NiPt3Si4 [P21/m] was studied in DFT (r2SCAN), where its computed band gap equals 0.00 eV.
Within HSE06 with spin-orbit coupling where it matters, over all directions, chalcopyrite ZnGeP2 is found to have a mean electron effective mass of 0.38 electron masses.
Sc5GeS5 [C2/m, #12] was studied in DFT (r2SCAN), where its product of λ and the phonons' mean square energy in r2SCAN, with any correction for spin-orbit coupling equals 155 meV², its logarithmic mean energy of the phonons that couple in r2SCAN, with any correction for spin-orbit coupling equals 26.6 meV and its thermodynamic critical field at 0 K equals 0 mT.
Within r2SCAN+rVV10, Ti3W2 [P42/mnm] is found to have a width of the hyperbolic range of photon energy of 0.00 eV, a chroma C* of 3, a lightness L* of 81, a redness a* of 3, a yellowness b* of 2 and a least plasma energy over polarisations of 1.76 eV.
Within DFT (r2SCAN), In2V2O7 [C2/m] is found to have a bulk modulus of 150 GPa.
Ag3GeO4 [P-1, #2] was studied in evGW0, where its computed band gap equals 1.24 eV.
Mg2NiIn8 [P4/mmm] was studied in DFT (r2SCAN), where its phonon-limited resistivity at 300 K along the best direction in r2SCAN, with any correction for spin-orbit coupling equals 14.99 μΩ cm.
CrInTeO6 [P-31c, #163] was studied in hybrid DFT (HSE06), where its computed band gap equals 2.97 eV.
The (101) surface of Ba6Y2Ga4O15 [P2/c] was studied in DFT (r2SCAN), where its ionization potential equals 4.16 eV.
Within phonons at Γ and the response to a field (r2SCAN), SrIn2P2 [P63/mmc] is found to have a static permittivity, as AMSET was given it of 16.1 and a polar phonon's effective energy of 36 meV.
SrV2O10P2 [Fdd2, #43] was studied in r2SCAN+DMFT at 600 K with no U on the anions, paramagnetic, at long wavelengths, where its long-wave refractive index by DMFT equals 1.98.
Within DFT (r2SCAN), Mg3BN3 [P6_3cm, #185] is found to have a net magnetic moment of 0.00 μB per atom.
Within r2SCAN with independent particles and HSE06's gap, Nd2BaS4 [I-42d, #122] is found to have a Abbe number of 11.5, a spread of the onset of absorption between polarisations of 0.04 eV, an electronic permittivity by independent particles of 6.60, a limiting solar efficiency of a film 500 nm thick of 2.9 % and an absorption coefficient at 589 nm of 0.00 per μm.
Nb5Sb4 [I4/m, #87] was studied in DFT (r2SCAN), where its ratio of the second-greatest to the greatest of the three principal plasma energies equals 0.87, its share of sunlight that a flat surface absorbs equals 47 %, its transmittance of daylight through a film 10 nm thick equals 25 %, its plasmonic quality −ε1/ε2 at 633 nm equals 0.00, its reflectance at 633 nm equals 50 % and its contrast of the reflectance between polarisations at 633 nm equals 3 points.
The (112) surface of MnSn4 [I4/mmm] was studied in r2SCAN+rVV10, where its surface energy equals 0.73 J/m².
AuRh5Mg6 [Cmmm, #65] was studied in PBEsol with the coupling to phonons, where its Sommerfeld coefficient γ equals 14.35 mJ/(mol K²).
Within DFT (r2SCAN), BaAl2Si2O8 [P-3] is found to have an electronic permittivity by r2SCAN of 2.49.
Y2AuSe [Cmcm] was studied in DFT (r2SCAN), where its density equals 7.80 g/cm³, its energy above competing phases equals 4 meV/atom, its cohesive energy equals 5.05 eV/atom and its states at Fermi level equals 0.47 per eV per atom.
NaO3 [Imm2, #44] was studied in r2SCAN+U, where its formation energy equals -0.73 eV per atom.
CaAl2O4 [P21/m] was studied in DFT (r2SCAN), where its density equals 3.63 g/cm³, its energy above competing phases equals -11 meV/atom and its cohesive energy equals 6.27 eV/atom. Experimentally, CaAl2O4 (P21/c) has a density of 2.981 g/cm³ (298 K).
BeMgGe2P4 [I-4, #82] was studied in strained cells' levels (r2SCAN, without spin-orbit coupling), where its holes' deformation potential equals 2.3 eV.
MgZn4Te5 [P3m1] was studied in evGW0 from r2SCAN, where its least direct gap by evGW0 equals 2.74 eV.
Within Slack's formula on r2SCAN+U+rVV10's elastic constants, MgO [Fm-3m, #225] is found to have a lattice thermal conductivity at 300 K by Slack's formula of 178.4 W/(m K). Experimentally, MgO (Fm-3m) has a thermal conductivity of 38 W/(m K) (ceramic, 298 K).
TaScN2 [R-3m, #166] was studied in DFT (r2SCAN), where its shear modulus equals 167 GPa and its Young's modulus equals 418 GPa.
Within DFT (r2SCAN), SrYPd [P21/c] is found to have a ratio of the second-greatest to the greatest of the three principal plasma energies of 0.84, a share of sunlight that a flat surface absorbs of 44 %, a transmittance of daylight through a film 10 nm thick of 39 %, a plasmonic quality −ε1/ε2 at 633 nm of 0.51, a reflectance at 633 nm of 60 % and a contrast of the reflectance between polarisations at 633 nm of 6 points.
Within Slack's formula on r2SCAN's elastic constants, SnLa2O5 [Pnma, #62] is found to have a lattice thermal conductivity at 300 K by Slack's formula of 2.5 W/(m K).
CrFeY2O6 [P2_1/c, #14] (temperature: 300) was studied in hybrid DFT (HSE06) (remark: without scattering by spins), where its lattice thermal conductivity in its best direction at 300 K by the Boltzmann equation in HSE06 equals 6.58 W/(m K), its mean lattice thermal conductivity with one isotope of each element at 300 K by the Boltzmann equation in HSE06 equals 6.32 W/(m K), its lattice thermal conductivity along a at 300 K by the Boltzmann equation in HSE06 equals 6.31 W/(m K), its lattice thermal conductivity along b at 300 K by the Boltzmann equation in HSE06 equals 6.15 W/(m K) and its lattice thermal conductivity along c at 300 K by the Boltzmann equation in HSE06 equals 6.58 W/(m K).
FeS2C2N2(11-1) surface [C2/m, #12] was studied in DFT (r2SCAN), where its surface energy equals 0.14 J/m².
ilmenite BiNaO3 [R-3, #148] (donors: 10, acceptors: 10, bias: 0.3) was studied in r2SCAN with spin-orbit coupling, on the junction's k-mesh, where its computed band gap of the junction's crystal, with spin-orbit coupling equals 1.75 eV.
chalcopyrite BeSiAs2 [I-42d, #122] was studied in AMSET without the carriers' screening of phonons (r2SCAN's bands fitted to HSE06's, with spin-orbit coupling), where its share of polar phonons in the pure crystal's scattering of electrons at 600 K equals 82 %, its ratio of the best axis's peak power factor with electrons at 600 K by AMSET to the worst axis's at that doping equals 1.3, its peak power factor with electrons at 600 K by AMSET along the best axis equals 65.1 μW/(cm K²), its conductivity with 10¹⁹ electrons per cm³ at 600 K by AMSET equals 183 S/cm and its mobility with 10¹⁹ electrons per cm³ at 600 K by AMSET equals 114 cm²/(V s).
Within r2SCAN+rVV10, AgCd2AlS4 [I-42m] is found to have a net magnetic moment of 0.00 μB per atom.
Within G0W0 with spin-orbit coupling, Y2BaO4 [Pnma, #62] is found to have a computed band gap of 5.48 eV.